Computed values

Crystal  Space group  System  Method  Remark  Result
α-cristobalite SiO2(101) with 4.9 single silanols per nm², then modified (added HCl: 0.6 per nm²)  -  recoil ejection of Cl from the surface, kick along the outward normal to the Cl atom, which has 1 Cl-Si bond to the surface and lies 1.59 Å below the highest atom, 1.63 nm² cell at 0 K  r2SCAN molecular dynamics  not checked against measurements  threshold recoil energy 6.60 eV; E_th(recoil)/E_removal(frozen atoms) 1.31
clean TiSi₂(001) with the C54 structure  -  reaction [C6H5N]H* + Hf(NMe2)4 → [C6H5N]Hf(NMe2)3* + HNMe2 (Hf(NMe2)4 = tetrakis(dimethylamido)hafnium) at a full inhibitor layer of aniline (bound by aniline → C6H6N* + H*; 4.5 per nm²), less one molecule per cell,, 1.57 nm² periodic slab model  r2SCAN+rVV10  not checked against measurements; other bonds change too; the slab has a lower form  transition-state energy relative to the separated reactants 0.64 eV; ΔE_rxn (separated reactants → adsorbed products) 0.53 eV; reaction energy from the separated reactants to the separated products 0.81 eV
amorphous HfO2 with 6.7 OH per nm²  -  F atom (bonded to W) of intact adsorbed WF6, coverage 0.84 per nm²  r2SCAN ΔSCF on r2SCAN+rVV10 geometries  not checked against measurements; one small patch, and a learned potential made the glass; partly dissociated, with a bond stretched by over 18%; a bond of the surface opens  chemical shift ΔE_b of the fluorine 1s binding energy relative to fluorine bonded to tungsten in WF₆ vapour -4.25 eV; F 1s binding-energy shift excluding final-state relaxation, relative to F bound to W in gaseous WF₆ -3.02 eV; final-state effect on the F 1s core-electron binding energy shift from F bonded to W in gaseous WF₆ -1.23 eV
bare CoSi2(111), ending in a Si-Co-Si trilayer  -  F atom (in F5W; bonded to W, and to Si of the surface; one of 2 alike) of reacted WF6 (split into F5W (on Co and Si) and F (on Si)), coverage 0.91 per nm²  r2SCAN ΔSCF on r2SCAN+rVV10 geometries  not checked against measurements; other products may be lower  F 1s core-electron binding energy shift (ΔCEBE) relative to F bound to W in an isolated WF₆ molecule once the adsorbate-free substrate's work function is added -2.67 eV; F 1s CLS in the initial-state approximation, relative to F bonded to W in gas-phase WF₆, after addition of the adsorbate-free slab's work function -0.23 eV; F 1s final-state shift (screening part only) vs. W-bonded F in WF₆(g), after adding the adsorbate-free surface work function -2.44 eV
a Ge dangling bond (backed by three O) near the interface of GeO2 on Ge(001)  -  3.7 Å into the amorphous GeO2 from interface 2, total charge 0, reaction: Ge• + H2 → Ge-H + H  HISS  one path at one site in one model; not checked against measurements  E_TS − E_IS 1.11 eV; reverse barrier 0.25 eV; reaction energy, ΔE 0.86 eV
InGaZnO₄ (amorphous, quench rate = 3 K/ps)  -  O atom (bonded to 2 In, 1 Ga and 1 Zn; 3.10 Å from the defect) at interstitial H (charge -1; as H on metal; nearest metals Zn at 1.6 Å, Zn at 1.8 Å, Ga at 3.0 Å, Zn at 3.4 Å and Zn at 3.4 Å)  r2SCAN  not checked against measurements; a learned potential made the glass; usually not the lowest form at this charge; includes a lasting rearrangement of the glass; without the cell's charged background, about 0.2 eV higher per unit of positive charge; with the core hole its sign may differ  initial-state O 1s core-level binding energy shift relative to the O average in the defect-free film 0.13 eV; initial-state O 1s core-level binding energy shift relative to the same atom in the defect-free structure -0.06 eV
amorphous In-Ga-Zn-O (In:Ga:Zn = 4:2:3)  -  O atom (bonded to 2 In and 1 Ga at 2.03 to 2.16 Å), undefected host, quenched structure no. 2  r2SCAN with semicore states  such values missed their lab check; a learned potential made the glass  nuclear quadrupole coupling constant C_Q of ¹⁷O 4.20 MHz
4H-silicon carbide  -  pair made of a B substitutional on C and a B substitutional on C, 4H polytype, charge -1, spin 1/2, on the quasi-cubic site of C and the quasi-cubic site of C, about Cs symmetry, nucleus: Si with 3 C at 1.89 to 1.91 Å and 1 B at 1.92 Å, 1.92 Å from the atom with the most spin, mean of 2 alike  PBEsol on HSE06 geometries  the isotropic part lacks core polarization  ²⁹Si a_iso 10.3 MHz; anisotropic HF interaction constant b for ²⁹Si (defined by A∥ = a + 2b) 0.21 MHz
Si(100)-(2×1), with one H on each dimer atom  -  adsorbed product of the step Si-H* + Si(nPr)Cl3 → Si-Si(nPr)Cl2* + HCl, coverage 0.85 per nm²  r2SCAN on r2SCAN+rVV10 geometries  the product may have lower forms  vacuum level (VL) shift due to the adsorbate, referenced to the adsorbate-free surface 0.08 eV
[Cu(C₂H₇O₇P₂)(H₂O)₄]+ in water  -  octahedral, doublet, ligand bound by 1 alcohol OH and 1 phosphoryl O, protonated at coordinated alcohol O and phosphoryl O ×3; ligand, in any protonation state: 1-hydroxyethane-1,1-diphosphonate  ωB97M-V/SMD//B3LYP-D4 with no outer waters  -  E_HOMO -10.172 eV; LUMO energy (may be a diffuse state) -0.877 eV; continuum solvation energy -387.7 kJ mol⁻¹; dipole moment about the center of mass 20.01 D
an O vacancy with added H near the interface of amorphous HfO2 on amorphous In2O3  -  1.0 Å into the amorphous HfO2 from interface 1  HSE06  one site in one model; a lower structure may be missing; the passivant doesn't stay bonded at the defect; a nearby site is lower; a lower state of another sort isn't counted; its depth differs with its charge; not checked against measurements  E_bind (> 0 if bound) relative to interstitial H 5.4 Å into amorphous HfO₂, E_F at VBM (a-In₂O₃) 0.19 eV; hydrogen binding energy with respect to interstitial H 5.4 Å into amorphous HfO₂ (positive = bound), Fermi level in the middle of the amorphous In₂O₃ band gap 0.19 eV; binding energy versus interstitial H 5.4 Å into amorphous HfO₂, positive if bound, n-type limit with E_F at the a-In₂O₃ CBM 0.19 eV
gas-phase reaction SiH3(NiPr2) → SiH3(NHiPr) + propene  -  -  transition-state theory on PBE0-D3(BJ)  not checked against measurements  base-10 logarithm of the high-pressure limiting rate constant (in s⁻¹) at 200 °C -17.8; base-10 logarithm of the high-pressure limiting rate constant (in s⁻¹) at 300 °C -12.3; base-10 logarithm of the high-pressure limiting rate constant (in s⁻¹) at 400 °C -8.5
gaseous RhMe(CO)3⁻  -  doublet, anion of: tricarbonyl(methyl)rhodium  ωB97X-D3(BJ)  -  lowest spin population on any one carbonyl ligand from Hirshfeld analysis 0.17; highest Hirshfeld spin population on one carbonyl ligand 0.32
beta-PbF₂ (111)  -  top Pb atom (originally bonded to 7 F) carrying 1 OCH3 (the surface has 1 F fewer), in-plane supercell area: 1.35 nm2  r2SCAN+rVV10  -  QTAIM charge of the Pb atom 1.51 e; total Bader charge of the ligands -0.71 e; distance the Pb atom is displaced outwards 0.06 Å; shortest Pb–surface bond length 2.25 Å; remaining surface coordination of the Pb atom, ligands excluded 4
zirconium diboride (ZrB₂)  P6/mmm  Co substitutional on B, Δμ_i ≤ 0 and vacancy E_f ≥ 0 as the only bounds on the rich limits, no limits from other compounds  optB86b-vdW on r2SCAN geometries  not checked against measurements; may not be converged with the cell's size  dissolution energy of Co from bulk Co (Zr-rich) 1.24 eV; dissolution energy of Co from bulk Co (B-rich) 2.82 eV
hexagonal gallium nitride  -  Ge substitutional on N, overall spin moment 0 μB when the defect charge is +5, 1 μB when it is +4, metastable arrangement when it is +5  HSE06  it has rearranged away from the named sites; the same atoms are lower as another defect; one charge is never the lowest (negative U); an unsure charge correction; one charge would lose its carrier to a band  ΔQ (+5/+4) 2.54 amu^½ Å; maximum displacement of any atom between the q = +5 and q = +4 geometries 0.19 Å
(0001) face of bare ruthenium  -  ordered monolayer of the carboxylic acid C11H5F17O2 (R-COOH → RCOO* + ½ H2, R = 1H,1H,2H,2H-perfluorodecyl), coverage 2.27 molecules nm⁻², 1 per surface cell  optB88-vdW on rev-vdW-DF2 geometries  not checked against measurements  ΔE_rxn per molecule (vs uncoated surface + gas, negative if favourable) -2.29 eV
Hf₂CuSi₄  Cmcm  r2SCAN-optimized geometry with lattice parameters c < a < b  PBEsol  -  ballistic conductance per unit area across the (111) plane 0.350 ×10¹⁵ S/m²
P42/nmc tetragonal HfO₂, Sc on 6.25% of cation sites, compensating O vacancies on 1.56% of O sites  -  in-plane cell vectors of the polar phase's (001) plane scaled by -3% biaxial strain, own orientation of lowest energy, one special quasi-random Hf₃₀Sc₂O₆₃ cell  r2SCAN+rVV10  not checked against measurements  average high-frequency dielectric constant ε_∞ 4.75
clean TiN (100) facet  -  reaction [C4H11O3Si]* + Ru(tmm)(CO)3 → [C4H11O3Si]Ru(tmm)(CO)2* + CO (Ru(tmm)(CO)3 = tricarbonyl(trimethylenemethane)ruthenium) at a full inhibitor layer of butyltrihydroxysilane (bound by Si(nBu)(OH)3 → SiC4H11O3* + ½ H2; 5.6 per nm²), less one molecule per cell,, 1.78 nm² periodic slab model  rev-vdW-DF2//r2SCAN+rVV10  not checked against measurements; from a constrained structure, not a true saddle  transition-state energy relative to the separated reactants 3.82 eV; activation energy from the adsorbed state 4.37 eV
bare Cu(100)  -  ordered monolayer of the phosphonic acid C6H7O3P (R-PO(OH)2 → RPO3* + H2, R = phenyl)  BEEF-vdW on rev-vdW-DF2 geometries  not checked against measurements; a small difference, which magnifies errors  differential reaction energy per molecule from 3.94 to 4.51 molecules/nm² (negative = favorable) 1.9 eV; differential reaction energy per molecule from 4.51 to 5.26 molecules/nm² (negative = favorable) 5.8 eV
NF3 adsorbed on bare anatase TiO2(101)  -  coverage 0.86 per nm², intact  rev-vdW-DF2//r2SCAN+rVV10  not checked against measurements; at best metastable, as a reacted form is lower in r2SCAN+rVV10  adsorption energy (negative if bound) -0.30 eV
amorphous Al₂O₃ with 7.2 OH/nm²  -  reaction O-H* + MoO2Cl2 → O-MoO2Cl* + HCl at a full inhibitor layer of pyrrole (bound by pyrrole + OH* → C4H4N* + H2O; 2.7 per nm²), less one molecule per cell,, 1.11 nm² supercell, gas pressure 10 Pa  transition-state theory on rev-vdW-DF2//r2SCAN+rVV10  not checked against measurements; no saddle was found; one patch of a glass that a learned potential made; the products lie above the transition state; the slab has a lower form; with estimated vibrations  log10 γ (γ = reaction probability per collision) at 400 °C -1.6
the gas-phase dissociative electron attachment e⁻ + InClBr → InBr⁻ + Cl  -  -  PBE0-D3(BJ)//ωB97X-D3(BJ)  not checked against measurements  reaction threshold energy from thermochemistry at 0 K 1.39 eV
silicon oxycarbide (amorphous, 9 at% C, 0 at% H, model formula Si₄₂C₁₀O₆₄)  -  reaction Si-C + NH3 → Si-NH2 + H-C of one molecule with one Si-C bond, attack at Si with 2 O and 2 C nearest neighbors, breaking a typical 1.89 Å bond to C, which has 4 Si neighbors and bond angles of 84°, 103° and 112° with that bond  r2SCAN+rVV10  barely checked against measurements; the glass is a bond-switching model; other bonds change too; probably about 0.2 eV too low, to judge by coupled cluster on molecules; includes the molecule's move from another atom, where it may react more easily  activation energy E_a from the lowest-energy pre-reaction state at the bond 3.04 eV
zincite (zinc oxide)  -  pair made of a Cu substitutional on Zn and a vacancy on the Zn sublattice, charge 0, spin 3/2, about C1 symmetry, nucleus: O with 1 Cu at 1.94 Å and 3 Zn at 1.94 to 2.01 Å, 1.94 Å from the atom with the most spin  r2SCAN on HSE06 geometries  another electronic state than HSE06's; sensitive to the k-mesh; in a test radical the isotropic part was over 25% off the all-electron value  Fermi contact hyperfine coupling a_iso of ¹⁷O -6.05 MHz; A_dip(¹⁷O) (A∥ = A_iso + 2A_dip) 2.57 MHz
clean (110) surface of tungsten  -  N atom (in C2H6N; bonded to 2 C, and to 2 W of the surface) of the adsorbed product of the step SiMe3* → SiMe2* + Me* (earlier: SiMe3(NMe2) dissociates at its bond to NMe2), adsorbate coverage of 0.88 per nm²  PBEsol ΔSCF on r2SCAN+rVV10 geometries  its lab check passed, but had no case like this; the product may have lower forms  N 1s core-electron binding energy (CEBE) from E_F on a scale anchored to one measured line 398.82 eV
decomposition of adsorbed cyclo[CH₂CH₂CHCHCH] to adsorbed cyclopentadiene and adsorbed H on Rh(111)  -  -  rev-vdW-DF2  this method missed its lab check; the saddle is mainly another motion than the bond's breaking  activation energy from the adsorbed reactant 0.35 eV
gas-phase dissociative ionization e⁻ + Mo(C4H6) → Mo + 1,3-C4H6⁺ + 2 e⁻  -  ligand: butadiene  B2GP-PLYP-D3(BJ)//ωB97X-D3(BJ)  not checked against measurements; a ground state's spin is unsure  reaction threshold energy from thermochemistry at 0 K 10.22 eV
Si₅₂N₅₆H₁₆ model of Si-rich a-SiN:H with 13% hydrogen content  -  reaction Si-H + HF → Si-F + H2 of one molecule with one Si-H bond, averaged over 3 representative bonds  PBE0-D3(BJ) on r2SCAN+rVV10 geometries  the same calculation in r2SCAN+rVV10 missed its lab check on reaction energies; the glass is a bond-switching model  reaction energy (relative to the gas-phase molecule and pristine glass, by-product in the gas phase, negative if exothermic) -1.21 eV
HCl* + O* → OH* + Cl* on the Ni-terminated δ-Ni₂Si(100) surface (b < a < c)  -  -  r2SCAN+rVV10//rev-vdW-DF2  the same calculation in rev-vdW-DF2 missed its lab check  E_TS − E_IS, with the reactants adsorbed separately as the initial state 0.28 eV
Magnéli phase V₅O₉  P1̄  -  optB88-vdW//rev-vdW-DF2  not checked against measurements; open d shells are described poorly without a U  harmonic-phonon reaction free energy for formation from solid V and O₂ gas (200 °C, 1 bar) -2.310 eV atom⁻¹; harmonic-phonon reaction free energy for formation from solid V and O₂ gas (300 °C, 1 bar) -2.249 eV atom⁻¹; harmonic-phonon reaction free energy for formation from solid V and O₂ gas (400 °C, 1 bar) -2.189 eV atom⁻¹